At the r2SCAN+rVV10 with HSE06 band edges level, Fe on Al's site in Al4Sb3As (P-43m) (an ordered alloy, in the growth that favours it most, with chemical potentials relative to the elements of -0.1 eV for Fe and -0.48 eV for Al) (remark: not checked against measurements) shows a formation energy at the VBM for charge state +2 of 2.04 eV, a formation energy at the VBM for charge state 0 of 1.46 eV, a formation energy at the VBM for charge state -1 of 2.28 eV, a formation energy at the VBM for charge state -2 of 4.08 eV and a defect formation enthalpy with the Fermi energy at midgap of 1.46 eV. According to r2SCAN+rVV10 with HSE06 band edges, a Ta_i center in Ge4S3Se (P-1, no. 2) (chemically ordered alloy, growth conditions giving the lowest formation energy, Δμ(Ta) = -2.44 eV with respect to elemental Ta) (remark: a lower state may be missing; an unsure finite-size correction; not checked against measurements) has a formation energy at the VBM for charge state +5 of 1.99 eV. At the r2SCAN with HSE06 band edges + a polaron self-interaction correction level, an Ag_Ga center in Al3GaP4 (P-43m, no. 215) (chemically ordered alloy, growth conditions giving the lowest formation energy, Δμ(Ag) = 0 eV, Δμ(Ga) = -0.97 eV with respect to elemental Ag and Ga) (remark: not checked against measurements) shows a formation energy at the VBM for charge state -1 of 2.96 eV and a defect formation enthalpy with the Fermi energy at midgap of 1.81 eV. According to r2SCAN with HSE06 band edges, an In_Al center in AlGa3P4 (P-43m, no. 215) (chemically ordered alloy, growth conditions giving the lowest formation energy, Δμ(In) = 0 eV, Δμ(Al) = -0.74 eV with respect to elemental In and Al) (remark: not checked against measurements) has a formation energy at the VBM for charge state 0 of 0.20 eV and a defect formation enthalpy with the Fermi energy at midgap of 0.20 eV. At the r2SCAN with HSE06 band edges level, a Ru_Ti center in rhombohedral BaO3Ti (R3m, no. 160) (optimal growth conditions for doping, Ru at -1.97 eV and Ti at -8.74 eV on a chemical-potential scale where the pure elements are 0) (remark: not checked against measurements) shows a formation energy at the VBM for charge state +4 of -4.18 eV, a formation energy at the VBM for charge state +3 of -3.71 eV, a formation energy at the VBM for charge state +2 of -3.01 eV, a formation energy at the VBM for charge state +1 of -2.10 eV, a formation energy at the VBM for charge state 0 of 0.10 eV and a formation energy at the VBM for charge state -1 of 2.59 eV. At the HSE06 level, a Mo_i center in MgSe2Zn (P-4m2, no. 115) (ordered alloy, chemical potentials referenced to the elemental phases) (remark: a lower state may be missing; a hybrid suits this metal reservoir poorly; not checked against measurements) shows a formation energy at the VBM for charge state -1 of 7.65 eV.